DFT results

1. In-Ga-Zn oxide (amorphous, 1:2:1 metal atomic ratio), Ga atom (bonded to 4 O; 3.06 Å from the defect) at interstitial H (charge -1; as a hydroxyl; nearest metals Zn at 2.5 Å, Ga at 2.5 Å, Ga at 2.6 Å, Zn at 2.9 Å and Ga at 3.1 Å): r²SCAN (remark: not checked against measurements; a learned potential made the glass; it may ionize in a larger cell; metals trap two of the electrons, and in HSE06 such forms are almost never as stable as charge +1; includes a lasting rearrangement of the glass; without the cell's charged background, about 0.2 eV higher per unit of positive charge; with the core hole its sign may differ) initial-state Ga 1s binding-energy shift (relative to its element's mean in the defect-free film) -0.47 eV, initial-state Ga 1s binding-energy shift (relative to the same atom without the defect) -0.39 eV
2. amorphous In-Ga-O with In:Ga = 1:2, Ga atom (bonded to 4 O; 3.83 Å from the defect) at an O vacancy (charge 0; the missing O was bonded to 1 In and 2 Ga; nearest metals In at 1.6 Å, Ga at 1.7 Å, Ga at 2.4 Å, Ga at 3.2 Å and Ga at 3.7 Å): r²SCAN (remark: not checked against measurements; a learned potential made the glass; with the core hole its sign may differ) initial-state Ga 1s binding-energy shift (relative to its element's mean in the defect-free film) 0.33 eV, initial-state Ga 1s binding-energy shift (relative to the same atom without the defect) -0.03 eV